Computed values

Calculations on a neutral N vacancy defect (Vac_{N}) (next to 1 Al and 3 Y) in Y₂AlN₃ (space group R3) (24-site supercell, all Δμ = 0 relative to the elemental phases) with MACE-MPA-0 (machine-learned potential) (remark: doubtful: it relaxed to a cell whose proportions differ from the given one's by over 8%) yield a ΔE_f of 3.43 eV.